Computed values

- Cs₂AgYCl₆ (space group Fm3̄m): WC theoretical band gap Eg 3.6 eV
- Cs₃NaAu₄ (space group Pm3̄m): PET-MAD-S 1.6 (machine-learned potential) (remark: without LO-TO splitting) highest optical phonon frequency at Γ 77 cm^-1